Computed values

A neutral francium vacancy in tetragonal Rb3FrSe2 in P-4m2 (24-site supercell, all Δμ = 0 relative to the elemental phases) was studied in LAK (remark: doubtful: it includes the strain energy of another functional's geometry), where its defect formation energy equals 2.6 eV. Within LDA, a neutral silver vacancy in wurtz-stannite GaCd2AgSe4 in Pmn2_1 (32-site supercell, all Δμ = 0 relative to the elemental phases) (remark: doubtful: it includes the strain energy of another functional's geometry) is found to have a defect formation energy of 1.2 eV. Within MACE-MPA-0 (machine-learned potential), a neutral carbon vacancy (site 3 of 3) in monoclinic Ti8C4O3 in C2/m (30-site supercell, all Δμ = 0 relative to the elemental phases) is found to have a defect formation energy of 1.6 eV. A neutral gold vacancy in monoclinic AuY4AsSe2 in P2/m (32-site supercell, all Δμ = 0 relative to the elemental phases) was studied in PBEsol, where its defect formation energy equals 1.6 eV.